monoclinic O2Zr in P2_1/c, Ca_Zr-Ta_Zr, most stable geometry for each charge state / r²SCAN (remark: the supercell may bias an open shell's anisotropy; not checked against measurements) / lowest principal value of the elastic dipole tensor for q = -2, EF = E_VBM (positive = expansive) 1.8 eV / elastic dipole P_mid (intermediate eigenvalue, positive for outward expansion of the crystal), charge -2, EF = VBM 4.0 eV / P1 in the -2 charge state for EF = Ev (elastic dipole principal values ordered P1 ≥ P2 ≥ P3, positive for dilatation of the crystal) 12.2 eV
m-HfO2, S_O-Ta_Hf, most stable geometry for each charge state / DD-r2SCAN (remark: the supercell may bias an open shell's anisotropy; not checked against measurements) / lowest principal value of the elastic dipole tensor for q = -1, EF = E_VBM (positive = expansive) -1.7 eV / elastic dipole P_mid (intermediate eigenvalue, positive for outward expansion of the crystal), charge -1, EF = VBM 9.3 eV / P1 in the -1 charge state for EF = Ev (elastic dipole principal values ordered P1 ≥ P2 ≥ P3, positive for dilatation of the crystal) 21.7 eV
HfO4Zr in Pc, Al_Zr-Ta_Hf, ordered phase of the alloy, minimum-energy defect configuration at each q / DD-r2SCAN (remark: not checked against measurements) / minimum principal component of the elastic dipole tensor for q = 0 (positive = expansive) -17.3 eV / middle principal value of the elastic dipole tensor Pij at q = 0 (positive = expands the crystal) -11.7 eV / maximum eigenvalue of the elastic dipole tensor Pij for q = 0 (positive = expansive) -0.3 eV
zinc-blende CSi, C_Si-V_Si, most stable geometry for each charge state / r²SCAN (remark: the spin is unsure; not checked against measurements) / minimum principal component of the elastic dipole tensor for q = 0 (positive = expansive) -14.4 eV / middle principal value of the elastic dipole tensor Pij at q = 0 (positive = expands the crystal) -9.3 eV / maximum eigenvalue of the elastic dipole tensor Pij for q = 0 (positive = expansive) -4.4 eV